freestanding (101)-oriented ZrO2 thin film 4 cation layers thick, cut from the ferroelectric orthorhombic Pca2_1 phase, spontaneous polarization along c, (1×2) supercell, 1 O²⁻/74 Å² shifted from the − face to the + face / HSE06 on r2SCAN+rVV10 geometries (remark: not checked against measurements; it may have no barrier to the lower form; only metastable; the k-mesh can miss a band edge) / ionisation potential at the positive polar surface 6.82 eV / ionization potential of the negatively polarized surface 6.87 eV / χ (P⁺ surface) 2.39 eV / electron affinity of the negative polar surface 2.45 eV / computed band gap Eg (counting any surface states) 4.42 eV
freestanding (010)-oriented HfO2 thin film 6 cation layers thick, cut from the ferroelectric orthorhombic Pca2_1 phase, polar along c, each face carrying 4 H2O per 26 Å² surface cell / one-shot HSE06 on r2SCAN+rVV10 orbitals and geometries (remark: not checked against measurements; some molecules are loosely bound and turn easily; sensitive to the arrangement of H; the k-mesh can miss a band edge) / mean ionization potential (IP) of the top and bottom surfaces 8.66 eV / mean of the top- and bottom-surface EAs 2.32 eV / computed band gap Eg (counting any surface states) 6.34 eV
t-Hf0.5Zr0.5O2 (001) slab in vacuum (P42/nmc, 6 cation layers), hkl relative to a 3.6 Å × 3.6 Å × 5.2 Å cell, alternating Hf and Zr cation planes, unpassivated / r2SCAN+rVV10 (remark: not checked against measurements; the k-mesh can miss a band edge) / mean ionization potential (IP) of the top and bottom surfaces 7.61 eV / mean of the top- and bottom-surface EAs 3.54 eV / computed band gap Eg (counting any surface states) 4.07 eV